{"compound": "oxidative addition of the H₃Si–SiH₃ bond to BCl", "method": "MP2 (PySCF, basis: jun-cc-pV(Q+d)Z)", "barrier to insertion [kJ/mol]": 51.61}